Calculated properties

r2SCAN with HSE06 band edges predicts that Pb₃Ir on top of amorphous SiO₂ (remark: a learned potential made the glass; doubtful) has a p-type Schottky barrier of 5.29 eV.
r2SCAN+rVV10 gives Fm-3m Al(111) on Fd-3m LaRh2(111) a work of separation W_sep of 3.68 J m-2, a shortest interfacial contact distance of 2.43 Å and a contact potential difference Φ(Al) − Φ(LaRh₂) of 1.06 eV.
r2SCAN+rVV10 with HSE06 band edges predicts that the Na₂O(110) [Fm-3m]/LiZnP(110) [F-43m] heterointerface has a valence band offset of Na₂O with respect to LiZnP of -2.03 eV and a conduction band offset of Na₂O with respect to LiZnP of -0.292 eV.
DFT-r2SCAN gives Al₃Cr on top of amorphous Al₂O₃ (remark: a learned potential made the glass) a separated-electrode WF of 4.18 eV and a work of separation W_sep without relaxation of 1.43 J m-2.
a dielectric-dependent hybrid + SOC gives the junction between BaGe0.5Ti0.5O3 and KNbO3, strained to BaGe0.5Ti0.5O3 (001) (remark: this method failed a lab check: barrier for electrons) a conduction band offset of KNbO3 with respect to BaGe0.5Ti0.5O3 of -1.46 eV.
r2SCAN+rVV10 with HSE06 band edges predicts that P-3m1 Ag2F(01-11) on I-4 ZnIn2Te4(001), fit 2 (remark: this method failed a lab check: a barrier's change between two metals on one substrate) has an n-type Schottky barrier of 0.745 eV and a p-type Schottky barrier of 0.701 eV.
r2SCAN+rVV10 predicts that monolayer MoSe2 on Ru(10-11) has an ideal work of separation (unrelaxed) of 1.49 J m-2, an interlayer distance of 2.27 Å, a WF of the contact of 5.08 eV and a change in E_vac after adding the 2D layer of -0.493 eV.
r2SCAN+rVV10 with HSE06 band edges gives Fm-3m CdF2(110) on I-42m Cu2HgGeS4(110) a valence band offset of CdF₂ with respect to Cu₂HgGeS₄ of -4.22 eV and a conduction band offset of CdF₂ with respect to Cu₂HgGeS₄ of -0.0739 eV.
r2SCAN+rVV10 gives Cu(111) [Fm-3m] grown on Y₂GeO₅(20-1) [C2/c], lattice match 3 a shortest interfacial contact distance of 1.96 Å and a dipole potential step across the interface of 1.26 eV.
r2SCAN with HSE06 band edges predicts that a film of Pd on BeTe(110) (remark: this method failed a lab check: a barrier's change between two contacts on one III–V crystal; this method failed a lab check: a barrier's change between two nitrides or other such compounds on Si or Ge) has an n-type Schottky barrier of 1.90 eV and a p-type Schottky barrier of 0.508 eV.
r2SCAN+rVV10 with HSE06 band edges predicts that Pb(111) [Fm-3m] on top of Ag₂SO₄(001) [Fddd] (remark: this method failed a lab check: a barrier's change between two metals on one substrate) has an n-type Schottky barrier of 1.10 eV and a p-type Schottky barrier of 2.06 eV.
DFT-r2SCAN predicts that Ti₃Nb on top of amorphous HfO₂ (remark: a learned potential made the glass; this method failed a lab check: effective work function on HfO₂) has an effective work function of the metal on the dielectric of 3.62 eV.